{"formula": "AlB2-type B2Hf", "case": "Cu substitutional on Hf, 1 out of 8", "xc": "PBEsol", "density of states within about 0.4 eV of the Fermi level [states/eV per atom]": 0.151}
{"formula": "monoclinic NiS4V2", "sg": "C2/m, #12", "case": "(001) facet, film thickness 5.2 Å", "xc": "HSE06", "work function [eV]": 5.4}
{"formula": "rhombohedral Ga2I6Sn", "sg": "R3, #146", "case": "2D form, 1L nanosheet", "xc": "HSE06+D3", "electron affinity [eV]": 3.4}
{"formula": "orthorhombic Ca3Cd3Zn", "sg": "Imm2, #44", "xc": "PET-MAD-S 1.6 (machine-learned potential)", "volume [Å³ per atom]": 27}
{"formula": "tetragonal Ge2Mg2Y", "sg": "I4/mmm, #139", "case": "La substitutional on Y, 1 out of 5", "xc": "GAM", "substitution energy [eV]": -0.6}
{"formula": "monoclinic Co4CuPt5", "sg": "Cm, #8", "xc": "PBEsol", "net magnetic moment [μB per atom]": 0.9}
{"formula": "monoclinic PbSSnTe", "sg": "Cm, #8", "case": "(010) facet, film thickness 10.7 Å", "xc": "r²SCAN+rVV10", "ionization potential [eV]": 4.5}
{"formula": "orthorhombic MoN2Zr", "sg": "Pnma, #62", "case": "O substitutional on N (next to 3 Mo and 3 Zr), 1 out of 16", "xc": "PBEsol", "substitution energy [eV]": -1.2}